Computed values

Ni₃Ti₄ (space group R3̄, No. 148), Hf substitutional on Ti (site 1 of 3), 1/16 substitution by r²SCAN → unit-cell edge length a 11.42 Å, c 5.186 Å, average nearest-neighbor distance at the 14-coordinate dopant site 2.853 Å, relative change in volume per atom 1.437 %
Ag₂PtY₃ (space group P4/mmm, No. 123) by PBEsol → cell volume per atom 22 Å3/atom
GaTi₂N, (112̄0)-oriented film, slab thickness of about 9 Å, indexed in the ordered cell, Ti atoms nearest the surface replaced with Zr by HSE06 (remark: doubtful) → electron work function 3.2 eV
AlB2-type magnesium diboride (space group P6/mmm, No. 191), Co substitutional on Mg, 1/8 substitution by PBEsol → ΔE_sub 0.4 eV
Mo₃Nb (space group Fm3̄m, No. 225) by PBEsol → minimum optical phonon frequency ω_min at the Γ point (imaginary modes negative) 217.2 cm-1
Sn₂PbMgTe₄ (space group P2/m, No. 10), Al substitutional on Sn (site 1 of 2), 1/8 substitution by LDA → theoretical HOMO-LUMO energy gap ΔEHL 0.000 eV
Zn₂Ni₂Ca₃Sb₄ (space group P3̄m1, No. 164), Al substitutional on Zn, 1/6 substitution by optPBE-vdW (remark: doubtful: it includes the strain energy of another functional's geometry) → ΔE_sub -0.2 eV
TaNbC2 (space group P2/m), neutral Ta vacancy (site 1 of 2), 24-atom cell by r²SCAN → mean radial shift ⟨Δr⟩ of the defect's first neighbours (negative if inward) 0.058 Å, largest host-atom relaxation distance 0.106 Å
Fr₂Se(110) (space group Fm3̄m, No. 225), 11.9-Å-thick slab by PET-MAD-S 1.6 (machine-learned potential) → surface formation energy 0.1 J m⁻²
Sr₄Sb₂N (space group I4/mmm, No. 139) by PET-OMat-S (machine-learned potential) → formation energy -0.9 eV atom⁻¹
Zn7Al (space group Fm-3m) by PBEsol → density of electronic states g(E) within roughly 0.4 eV on either side of the Fermi level 0.306 states/eV per atom
ordered Cs₀.₅Rb₀.₅H (space group P4/mmm, No. 123), neutral Rb vacancy, relative to the pure elements, supercell of 32 atoms by PBEsol → formation enthalpy 2.1 eV
Co₂Zr₃Mg(101) (space group P4/mmm, No. 123), 5.9-Å-thick slab by HSE06 → net magnetic moment μ 0.3 μB per atom
V₂S (space group P4/nmm, No. 129) by r2SCAN+D3(BJ) → density of electronic states g(E) within roughly 0.2 eV on either side of the Fermi level 0.685 states/eV per atom
InY₃O (space group P6₃/mmc, No. 194), S substitutional on O, 1/6 substitution by PBEsol → ΔE_sub 3.0 eV
SnGa₅Ba₅ (space group P6̄m2, No. 187) by HSE06 (remark: doubtful) → density of electronic states g(E) within roughly 0.4 eV on either side of the Fermi level 0.267 states/eV per atom
In₂Pd(100) (space group I4/mcm, No. 140), 6.5-Å-thick slab by v2-sregTM (remark: doubtful) → density of electronic states g(E) within roughly 0.2 eV on either side of the Fermi level 0.541 states/eV per atom
MgScHfFe (space group P4mm), neutral Hf-on-Fe antisite, 32-atom cell by r²SCAN → density of electronic states g(E) within roughly 0.4 eV on either side of the Fermi level 0.771 states/eV per atom
Ga₄AsBi₃ (space group P4̄3m, No. 215), neutral Bi antisite on the As site, relative to the pure elements, supercell of 32 atoms by PBEsol → formation enthalpy 0.4 eV
B20 nickel monosilicide, C substitutional on Si, 1/16 substitution by r²SCAN → unit-cell edge length a 4.447 Å, relative change in volume per atom -1.199 %
La₄SbAs₂Te (space group P2/m, No. 10), neutral Te vacancy, 32-atom supercell by PBEsol → density of electronic states g(E) within roughly 0.4 eV on either side of the Fermi level 0.434 states/eV per atom
GaAl2B2N5 (space group Imm2), (010) surface, 14.3 Å film by LDA (remark: doubtful: it includes the strain energy of another functional's geometry) → surface formation energy 3.1 J m⁻²
PbSi₂C₃ (space group P3m1, No. 156), neutral Si vacancy (site 1 of 4), 36-atom supercell by r²SCAN → mean radial shift ⟨Δr⟩ of the defect's first neighbours (negative if inward) -0.765 Å, largest host-atom relaxation distance 2.130 Å
Mg₆Si₂N(111) (space group Fm3̄m, No. 225), 4.9-Å-thick slab by r²SCAN → electron work function 3.5 eV
AlGa₂P₃(100) (space group C2, No. 5), 5.8-Å-thick slab by PBEsol → theoretical lowest direct band-gap energy E_dir 0.372 eV
CuAgLaGe₂ (space group I4̄m2, No. 119) by PBEsol (remark: without LO-TO splitting) → ω_max(Γ) 244 cm-1
UAsS (space group P4/nmm, No. 129), neutral H in an interstitial position, 24-atom supercell by HSE06 → density of electronic states g(E) within roughly 0.4 eV on either side of the Fermi level 0.324 states/eV per atom, spin polarization near the Fermi level 49.86 %, net spin magnetization integrated over the cell 20 μ_B, max. atomic spin moment ms 2.096 μ_B
InCrSe₃ (space group Cmc2₁, No. 36) by rev-vdW-DF2 → directionally averaged hole effective mass (harmonic mean) 0.400 mₑ, max. atomic spin moment ms 2.957 μ_B
CdSiPAs(010) (space group Cc, No. 9), 12.2-Å-thick slab by r2SCAN+D3(BJ) → theoretical lowest direct band-gap energy E_dir 1.301 eV
PtRh₂Fe(100) (space group I4̄m2, No. 119), 5.7-Å-thick slab by PBEsol+DMFT → theoretical VBM–CBM gap 0.0 eV
Bi₂Sr₄O(100) (space group I4mm, No. 107), 12.4-Å-thick slab by vdW-DF3-opt2 → electron work function 3.2 eV
Hf5Te4 (space group I4/m), Mn substituting for Hf (13-fold site), 1 in 15 by r2SCAN+rVV10 → density of electronic states g(E) within roughly 0.4 eV on either side of the Fermi level 0.573 states/eV per atom, spin polarization near the Fermi level 3.19 %, net spin magnetization integrated over the cell 3.008 μ_B, max. atomic spin moment ms 4.077 μ_B